First-principles data

bare GaAs (110) substrate, surface As atom (bonded to 3 Ga, and to Si of the adsorbate; 0.4 Å below the adsorbate-free surface's top heavy atom) beside reacted Si2Cl6 (split into Cl5Si2 (on As) and Cl (on Ga)), surface coverage 0.74 nm⁻²
functional: r²SCAN ΔSCF on r²SCAN+rVV10 geometries
remark: its lab check passed, but had no case like this; its calibration, in a metal, may not carry over; other products may be lower
EB(As 3d5/2) (adsorbate-free surface E_vac = 0, calibrated to one experimental line): 46.19 eV

bare InAs (110) substrate, surface As atom (bonded to H and 3 In; 0.4 Å below the adsorbate-free surface's top heavy atom) beside the adsorbed product of the step H2 → H* + H* (H2 dissociates at a bond to H), surface coverage 0.64 nm⁻²
functional: HSE06 ΔSCF on r²SCAN+rVV10 geometries
remark: its lab check passed, but had no case like this; its calibration, in a metal, may not carry over; the product may have lower forms
EB(As 3d5/2) (adsorbate-free surface E_vac = 0, calibrated to one experimental line): 46.04 eV

bare In0.5Ga0.5As(110), surface As atom (bonded to H, 2 Ga and In; 0.6 Å below the adsorbate-free surface's top heavy atom) beside reacted HCl (split into Cl (on In) and H (on As)), coverage 0.69 per nm²
functional: HSE06 ΔSCF on r²SCAN+rVV10 geometries
remark: its lab check passed, but had no case like this; the alloy is an ordered stand-in; its calibration, in a metal, may not carry over; other products may be lower
EB(As 3d5/2) (adsorbate-free surface E_vac = 0, calibrated to one experimental line): 46.27 eV